At the HSE06@PBE level, a 2D form of BiLaOS2 (biaxially strained in plane by +2%) shows an ionization potential of 5.7 eV.
At the GFN1-xTB (tight binding) level, α-Ga2O3 (R-3c) (+1.6% biaxial strain in the (0001) plane) shows an energy relative to the unstrained cell of 4.767 meV/atom and a mean in-plane stress, positive in tension of 4.491 GPa.
At the r²SCAN+D4 level, In2GaAsSb2 (P3m1) (remark: doubtful) shows a shear modulus (Hill average) of 25.22 GPa, a Young's modulus (Hill average) of 65.10 GPa, an elastic constant C11 of 87.13 GPa, an elastic constant C12 of 38.76 GPa, an elastic constant C13 of 28.22 GPa and an elastic constant C33 of 102.5 GPa.
At the DFT-PBE level, Al3P2As (Imm2) shows a volume of 22 Å³/atom.
According to PET-OMat-S (machine-learned potential), Pb2CuWO6 (lead copper tungsten oxide) (I4/m) (uniaxially strained by +3% along [001]) has an energy relative to the unstrained cell of 2.858 meV/atom and a uniaxial stress, positive in tension of 2.241 GPa.
According to DFT-PBEsol, ordered W0.375Mo0.625N (C2/m) (+2% axial strain along [001] at fixed cross-section) has a theoretical band gap of 0.0 eV.
At the DFT-PBE level, wurtzite MgS (P63mc) shows an elastic constant C33 of 80.97 GPa, an elastic constant C44 of 18.79 GPa, a Poisson's ratio (Hill average) of 0.343, a longitudinal speed of sound in a polycrystal of 6.348 km/s, a transverse speed of sound in a polycrystal of 3.103 km/s and an elastic Debye temperature of 364.7 K.
According to DFT-PBE, intermetallic Ir5CoAl6 (Cmmm) has a longest distance from Co to its first shell of neighbours of 2.566 Å.